Crystal & Symmetry & System & Theory & Remark & Result \\
\hline
GdNbO4 & C2/c & (11-1) surface, ending in O over Gd, from the bulk band edges & hybrid DFT (HSE06) & - & ionization potential (IP) 6.54 eV \\
SnPt$_2$Ti$_2$Si & No. 6 & As$_{Si}$ center, Wyckoff site 1b, x = 0.62, y = 0.5, z = 0.37, growth conditions minimizing the defect formation energy & r²SCAN with HSE06 band edges & further charges may be stable & E$_f$(q = +1, E$_F$ = E$_{VBM}$) -0.69 eV; E$_f$(q = 0, E$_F$ = E$_{VBM}$) 0.73 eV \\
Cd$_3$Te$_2$Se & No. 9 & N$_{Te}$ center, position 4a, x/a = 0.38, y/b = 0.25, z/c = 0.64 & hybrid DFT (HSE06) & - & ε(0/-) − E$_v$ 0.05 eV; E$_c$ − ε(0/-) 1.42 eV \\
niobium nitride & No. 109 & (001) slab, Nb-terminated, with N beneath, from the bulk band edges & DFT (r2SCAN) & - & ionization potential (IP) 5.17 eV \\